First-principles data

With ωB97X-D3(BJ), we obtain for gaseous Mo(CO)3(PMe3) (name: tricarbonyl(trimethylphosphine)molybdenum) a Hirshfeld charge of the molybdenum atom of 0.30 e, a lowest sum of C and O Hirshfeld charges within one carbonyl ligand of -0.20 e, a highest q_Hirshfeld among the carbonyl ligands of -0.14 e and a Hirshfeld charge on the trimethylphosphine ligand of 0.22 e.

Calculations on the B_Si defect 1.6 Å beneath the Ni/Si-terminated (010) surface of NiSi (c > a > b cell setting) with r²SCAN+rVV10 on rescaled rev-vdW-DF2 geometries (remark: the same calculation in rev-vdW-DF2 missed its lab check on pure metals) yield an E_subst for B replacing Si, with μ(B) = E(BH3, gas) − (3/2)E(H2, gas) and μ(Si) = E(solid Si) per atom of 0.00 eV and an energy of segregation from the corresponding site 5.0 Å deep to this site (negative if favorable) of -0.20 eV.

With scalar-relativistic r²SCAN, we obtain for an isolated pair of neutral In and Ta atoms (lowest electronic state found, the interaction energy over the bare nuclei's repulsion) (remark: not checked against measurements) a φ(r = 0.4 Å) of 0.0618, a φ(r = 0.45 Å) of 0.0479, a φ(r = 0.5 Å) of 0.0377, a φ(r = 0.6 Å) of 0.0245, a φ(r = 0.7 Å) of 0.0163 and a φ(r = 0.8 Å) of 0.0109.

Calculations on the band of the rock of SiH3 bonded to Si (2 modes per cell) at the reacting site after the step Si2H6(g) → SiH3* + SiH3* (at the two atoms of one dimer (bare Si and bare Ge)) on Si(001)-(2×1):H surface (termination intact outside the sites involved) (cell area 2.4 nm²) with PBEsol (remark: not checked against measurements; the product may have lower forms; rough, from few k-points) yield a per-cell infrared absorption intensity summed over x and y in the surface plane of 9.8 km/mol.

With r²SCAN+rVV10//rev-vdW-DF2, we obtain for C2H2 adsorbed on Si-terminated MnP-type RhSi(011) (axes b < a < c) (remark: the same calculation in rev-vdW-DF2 missed its lab check on binding energies) a G_ads (harmonic), 10 Pa, 200 °C of -1.10 eV, a G_ads (harmonic), 10 Pa, 300 °C of -0.84 eV and a G_ads (harmonic), 10 Pa, 400 °C of -0.58 eV.

Calculations on the reaction Ta-O + HF → Ta-F + H-O of one molecule with one Ta-O bond in non-crystalline Ta2O5 (representative scissile bond of 1.84 Å, attacked Ta center 6-fold coordinated by O, departing O 2-fold by Ta with a bond angle of 145°) with r²SCAN+rVV10 (remark: a learned potential made the glass; other bonds change too; the attacked bond doesn't fully break) yield a zero-point vibrational energy correction to the reaction energy (isolated molecule and bare glass as reactants) of 0.14 eV.

With rev-vdW-DF2, we obtain for a single B-for-Ti substitution 1.3 Å under the Al-terminated (110) face of γ-phase TiAl (indexing convention: 4 atoms per unit cell) (remark: metastable, as a structure with a displaced host atom lies lower) a vertical position of B above the clean surface's outermost atoms of -0.72 Å, a B displacement from the ideal lattice site of 0.59 Å, a d_min(B–Al) of 2.42 Å, a d_min(B–Ti) of 2.69 Å, a Bader charge on B of -1.65 e and a largest shift in a host atom's position of 0.23 Å.

Calculations on an Cu atom occupying an Ta site in amorphous Ta4N5 (average over sites) with RPBE on r²SCAN geometries (remark: not checked against measurements; a learned potential made the glass; only 1 site gave a value; sites were chosen for an easy hop of the host's atom) yield a migration barrier into a neighboring Ta vacancy of 0.40 eV.

With RPBE//rev-vdW-DF2, we obtain for loss of one F atom from adsorbed SiClF2 to the surface, forming SiClF* and F*, on Si-terminated Mo5Si3(110) a forward activation barrier from the adsorbed reactant of 0.49 eV.

Calculations on the reaction O-H* + SiH3(nBu) → O-SiH2(nBu)* + H2 (SiH3(nBu) = butylsilane) on a-SiO2 slab with 4.1 surface OH per nm² (1.45 nm² surface unit cell, gas-phase pressure of 10 Pa) with transition-state theory on ωB97M-V//r²SCAN+rVV10 (remark: r2SCAN+rVV10 missed its lab check on sticking probabilities; one patch of a glass that a learned potential made; the slab has a lower form) yield an Arrhenius activation energy of the reaction from the adsorbed state at 250 °C of 1.58 eV, a log10 of the rate constant from the adsorbed state in s⁻¹ at 250 °C of -4.1, a decadic logarithm of the reverse reaction rate constant, k in s⁻¹, at 250 °C of -14.2 and a log10 of the fraction of impinging molecules that react at 250 °C of -15.1.

With rev-vdW-DF2, we obtain for one more CH3 adsorbate on a Rh(111) slab preloaded with 6.0 CH3 per nm² (surface cell area 1.01 nm²) a nearest-neighbour C_ads–Rh_surf distance of 2.26 Å and a r(C–H) within the adsorbate of 1.12 Å.

With RPBE on rescaled rev-vdW-DF2 geometries, we obtain for the Si_Ir defect 4.4 Å beneath the Al/Ir-terminated (110) surface of IrAl (remark: the same calculation in rev-vdW-DF2 missed its lab check on pure metals) a Si_Ir defect formation energy with chemical potentials from solid Si and solid Ir of 2.91 eV.

Calculations on O vacancy near the amorphous HfO2/amorphous Al2O3 interface (1.9 Å into the amorphous HfO2 from interface 1, total charge +2, reaction: H in the O vacancy + H on a nearby anion → the vacancy + H2) with r²SCAN + harmonic transition-state theory (remark: one path at one site in one model; the reactants have a lower arrangement; only H's modes are counted; no tunnelling; not checked against measurements) yield a KIE (k_H/k_D) of the forward reaction at 125 °C of 3.1 and a KIE (k_H/k_D) of the forward reaction at 400 °C of 2.1.

With HSE06, we obtain for a vacancy of In beside a vacancy of Se in free-standing monolayer InSe a q_max (stable charge states) of 1 e and a smallest stable q (signed) of -1 e.

Calculations on an H atom (neighbours Ga at 1.55 Å (which has 3 O), Ga at 1.93 Å (4 O); nearest O at 2.42 and 2.47 Å) at an O vacancy holding one H (charge -1; as H on metal; the missing O was bonded to 3 Ga; nearest metals Ga at 1.3 Å, Ga at 1.6 Å, Ga at 2.6 Å, Ga at 3.5 Å and Ga at 3.5 Å) in amorphous Ga2O3 (a-Ga2O3) with LAK on r²SCAN geometries (remark: such values missed their lab check, which had only other elements; a learned potential made the glass; metals trap two of the electrons, and in HSE06 such forms are almost never as stable as charge +1) yield a ²H quadrupolar coupling constant (C_Q) of 0.105 MHz and an electric-field-gradient (EFG) asymmetry η of 0.03.

With HSE06, we obtain for the nitrogen–nitrogen complex (N_O–N_O) in c-diindium trioxide (charge +3, spin 1/2, about C1 symmetry, nucleus: In with 5 O at 2.08 to 2.17 Å, 2.75 Å from the atom with the most spin) an indium-115 quadrupole coupling constant eQV_zz/h of 233 MHz, an EFG asymmetry (V_xx − V_yy)/V_zz of 0.17, a spin-up minus spin-down electron count in the atom's Voronoi cell of 0.005 electrons, a local s-channel spin population (PAW-sphere projection) of 0.001 electrons, a p contribution to the site's PAW-sphere spin magnetisation of 0.001 electrons and an atomic d spin population ρ_d (PAW sphere) of 0.001 electrons.

Calculations on H interstitial (H_i) near the interface, o-Hf0.5Zr0.5O2(100) on a-SiO2 (4.1 Å into the orthorhombic Hf0.5Zr0.5O2 from interface 2, bonded to 1 O at charge +1, bonded to 1 Hf + 2 Zr at charge -1) with TASK (remark: one site in one model; shallow levels aren't counted; its depth differs with its charge) yield a preferred charge state with E_F at the top of the valence band of orthorhombic Hf0.5Zr0.5O2 of 1 e and a lowest-energy charge state with the Fermi level at the conduction-band minimum of orthorhombic Hf0.5Zr0.5O2 of -1 e.

Calculations on a silver substitutional on boron in h-boron nitride in P63/mmc with r²SCAN+rVV10 with HSE06 band edges + a polaron self-interaction correction (remark: less sure for a partly filled d or f shell; may be too deep; the host's gap may be too narrow) yield a (1-/2-) level relative to the valence band maximum of 4.19 eV and a (1-/2-) level's depth below the conduction band minimum of 1.33 eV.

Calculations on the aqueous cleavage of the Si-O bond of Si(CH3)3-OSiH3 (a cluster model of a low-k organosilicate) by H2O2 (keeping its O-O bond) (with 3 extra explicit water molecules and 1 M etchant, via an associative route) with PBE0-D3(BJ)/SMD//B3LYP-D4 (remark: this method missed its lab check; the change with temperature is unreliable) yield a common logarithm of the transition-state theory (TST) rate per bond per second in 1 molar etchant at 80 °C of -9.0.

With B3LYP-D4/C-PCM, we obtain for aqueous [PH(O)2-OCH2CH3]⁻ (starting species, no attack yet on the dash-marked bond) a P(central)–O(leaving) bond length of 1.625 Å.

Calculations on tricarbonyl(2,3-dimethylbutadiene)ruthenium adsorbed on a full inhibitor layer of acetylacetone (enol) (bound by Hacac + NH2* → C5H7O2* + NH3; 3.4 per nm²), less one molecule per cell, on amorphous Si3N4 film surface with NH2 and NH site densities of 4.3 and 4.3 nm⁻², respectively (1.16 nm² supercell) with ωB97M-V//r²SCAN+rVV10 (remark: not checked against measurements; one patch of a glass that a learned potential made; the slab has a lower form) yield an energy of molecular adsorption, with negative values meaning bound of -0.86 eV.

With LC-ωPBE-D3(BJ)/SMD//B3LYP-D4, we obtain for the aqueous cleavage of the Ge-Ge bond of GeH2(GeH3)-GeH3 (a cluster model of germanium) by HF2⁻ (3 further explicit waters, etchant at 1 mol/L, direct path with no adduct) (remark: this method missed its lab check; the change with temperature is unreliable; a lower path may exist; ωB97M-V's barriers for Ge and SiGe are far above those from measured etch rates) a common logarithm of the transition-state theory (TST) rate per bond per second in 1 molar etchant at 80 °C of -12.3.

Calculations on the reaction O-H* + SiMe3(NMe2) → O-SiMe3* + HNMe2 (SiMe3(NMe2) = (dimethylamino)trimethylsilane) on a-TiO2 slab with 4.1 surface OH per nm² (1.46 nm² supercell) with r²SCAN+rVV10 (remark: one patch of a glass that a learned potential made) yield a length of the new Si-O bond in the product of 1.66 Å.

Calculations on BaCu8As4 in I4/m (r2SCAN-relaxed structure) with HSE06 yield a specific Sharvin conductance, (001) plane of 0.464 ×10¹⁵ S/m², a specific Sharvin conductance, (100) plane of 0.220 ×10¹⁵ S/m², a specific Sharvin conductance, (110) plane of 0.226 ×10¹⁵ S/m², a specific Sharvin conductance, (101) plane of 0.447 ×10¹⁵ S/m² and a specific Sharvin conductance, (111) plane of 0.432 ×10¹⁵ S/m².

Calculations on the magnesium–silicon complex (Mg_Zn–Si_Ga) in InGaZnO4 (indium gallium zinc oxide) in P2/m (Ga and Zn ordered in rows, charge +1, C1 symmetry, local vibrational mode: the 2nd highest of 4) with r2SCAN (remark: its lab check passed, but had no case like this) yield a Δω_harm (²⁸Si→³⁰Si at defect Si) of -12.4 cm^-1.

With CCSD(T)//ωB97X-D3(BJ), we obtain for gaseous RuMeCl3 (name: trichloro(methyl)ruthenium) (remark: not checked against measurements; a ground state's spin is unsure) a VIE of 9.14 eV, an ionization energy (adiabatic) of 9.06 eV, an EA_ad of 3.26 eV and a vertical detachment energy (VDE) of the anion of 3.42 eV.

Calculations on the reaction NH* → H* + N* on Ru(0001) precovered with 9.8 NH per nm² (1.02 nm² cell) with optB88-vdW//rev-vdW-DF2 (remark: not checked against measurements) yield a reaction energy for separately adsorbed reactants and products of 0.41 eV.

Calculations on Ti-substituted Pca2₁ Hf0.5Zr0.5O2, 6.25% of cation sites (Hf15Zr15Ti2O64 SQS (one configuration), (001) film strained biaxially by +2%, collective polarization reversal, anions crossing the cation planes, Pbcm-mediated) with PBEsol (remark: the same calculation in r2SCAN+rVV10 missed its lab check; real films switch at far lower fields) yield an intrinsic coercive field from the maximum slope of the switching path, forward of 15.1 MV/cm and an intrinsic coercive field for backward switching, from the steepest slope of the energy path of 15.1 MV/cm.

With PBEsol on HSE06 geometries, we obtain for the titanium–vacancy complex (Ti_Hf–V_O) in monoclinic hafnium(IV) oxide in P21/c (charge +1, spin 1/2, on the O site with 3 Hf at a mean 2.08 Å, about C1 symmetry, nucleus: Ti with 6 O at 1.96 to 2.28 Å, part of the defect and with the most spin) (remark: transition-metal guests' couplings missed their lab check; much of the isotropic part may be the PAW potential's error; the orbital term is left out, and may be large) a ⁴⁷Ti isotropic hyperfine coupling constant of 9.30 MHz.

Calculations on a regular Al-O bond near the interface of Al2O3 on As-terminated In0.5Ga0.5As(001) (1.0 Å into the amorphous Al2O3 from interface 1, the upper As-terminated (001) face of In0.5Ga0.5As against Al2O3, total charge 0, reaction: Al-O + H2O → Al-OH + H-O) with HSE06 (remark: one path at one site in one model; the bonds that change differ from those named; the reactants have a lower arrangement; not checked against measurements) yield an E_a,fwd of 1.00 eV and a reaction energy (negative = exothermic) of -1.69 eV.

Calculations on the reactant complex of the gas-phase reaction Ru(chd)(CO)2 + Si(OH)(NH2)3 → RuH(OSi(NH2)3)(chd)(CO)2 (singlet; second reactant: a molecular model of a silanol on nitride; surface modeled: silicon nitride; chd: 1,3-cyclohexadiene) with ωB97X-D3(BJ) yield a relative entropy at 298 K and 1 bar (vs. separated reactants) of -204.2 J/(mol K), a length of the additional Ru-N bond between the two reactants of 2.26 Å, a Ru-N MBO (additional reactant–reactant bond) of 0.37 and a net Hirshfeld charge on the first reactant moiety of -0.13 e.

Calculations on the gas-phase reaction Hf(tBu)(OMe)3 → HfH(OMe)3 + Me2C=CH2 with transition-state theory on r²SCAN-D4//PBE0-D3(BJ) (remark: not checked against measurements) yield a log10 of the high-pressure-limit rate constant in s⁻¹ at 200 °C of -2.4, a log10 of the high-pressure-limit rate constant in s⁻¹ at 300 °C of 0.4 and a log10 of the high-pressure-limit rate constant in s⁻¹ at 400 °C of 2.3.